First-principles data

GGA-PBEsol predicts that a Ge-for-Sn substitution in Fe3Sn in P63/mmc, no. 194 (1 of 6 replaced) has a substitution energy of -0.32 eV.

Experimentally, BN (phase not stated) has a formation enthalpy of -254.4 kJ/mol (298 K). LDA gives boron nitride in P-6m2, no. 187 (remark: doubtful: it includes the strain energy of another functional's geometry) an E_f of -1.53 eV per atom.

LAK gives a Fe-for-vanadium substitution in Ge3Ti3V2 in P63/mcm, no. 193 (1 of 8 replaced) (remark: doubtful: it includes the strain energy of another functional's geometry) a substitution energy of 0.83 eV.

GGA-PBE gives a C-for-N substitution (site 3 of 5) in Al2B2GaN5 in R3m, no. 160 (with 6.67% carbon) (remark: doubtful) a M_tot per cell of 1 μ_B.

r²SCAN gives the C2NiY(010) surface in Amm2, no. 38 (4.5 Å thick film) an E_vac − EF of 4.02 eV.

GGA-PBE gives Au3MgZn2 in P-3m1 (remark: doubtful: it includes the strain energy of another functional's geometry) a mixing energy relative to AuZn and AuMg in the Pm-3m structure of -13.13 meV atom⁻¹.

HSE06@PBE gives a film with its surfaces parallel to the (100) planes of alumina (around 12 Å in thickness) an ionization potential (IP) of 8.29 eV.

PBE+D3(BJ) predicts that a film with its surfaces parallel to the (110) planes of sodium telluride (around 8 Å in thickness) has a theoretical minimum direct band gap of 2.009 eV.

GGA-PBEsol predicts that Cd3SSeTe in P3m1 (remark: doubtful) has an elastic stiffness coefficient c44 of 9.95 GPa and a Poisson's ratio from the Hill-averaged bulk and shear moduli of 0.406.

PBE+D3(BJ) predicts that an As-for-S substitution (site 1 of 2) in ordered SnSSe0.5Te0.5 in P3m1, no. 156 (with 25% arsenic) (remark: doubtful) has a c of 11.97 Å.

PET-OMAD-S+D3(BJ) (machine-learned potential) gives Se substituting for P (site 1 of 2) in In2AsP in P-4m2 (1 in 6) a substitution energy of -0.32 eV.

PBE+rVV10L gives ordered W0.5Mo0.5 in Cmme, no. 67 an electronic density of states near the Fermi level (within about 0.2 eV) of 0.543 states/eV per atom and a Fermi-surface average of vF of 7.415 10⁵ m/s.

PET-OMat-S+D3(BJ) (machine-learned potential) gives Bi substituting for Te (site 3 of 3) in Te5Se in P2 (1 in 20) a substitution energy of -0.15 eV.

GGA-PBEsol predicts that the ilmenite lithium niobate(0001) surface (14.2 Å thick film) has an ionization potential (IP) of 6.74 eV.

RPBE gives ordered AgBr0.75Cl0.25 in Pm-3m, no. 221 (remark: doubtful: it includes the strain energy of another functional's geometry) a mixing energy relative to AgBr and AgCl in the Fm-3m structure of 2.150 meV atom⁻¹.

In the lab, TiO2 (TiO2(B)) shows a band gap of 3.0 eV (n-type). HSE gives the (11-20) surface of TiO2 in P6222 (9.5 Å film) a theoretical Eg of 4.52 eV.